Crystal; System; Method; Remark; Electronic energy of the reactant complex relative to the separated reactants [kJ/mol]
HF-mediated Si–O bond hydrolysis in SiF₃–OSi(OH)₃ (SiO₂ cluster model) in water; 3 further explicit waters, etchant at 1 mol/L, associative path; ωB97M-V/SMD//B3LYP-D4; this method missed its lab check; -52.2